Formula	Space group	Theory	Remark	Result
PdO2	P-3m1, trigonal	LDA+U	-	electron effective mass m* 0.64 m_0
Ta8Ir	I4/mmm, tetragonal	HSE	-	formation enthalpy -0.25 eV/atom
CsMgAgS2	Cmme	r²SCAN+D3(BJ)	-	cell volume per atom 26.8 Å³ per atom
CuAl4	R-3m, rhombohedral	EAM (force field)	without LO-TO splitting	highest-frequency Γ mode without LO–TO splitting 293 cm^-1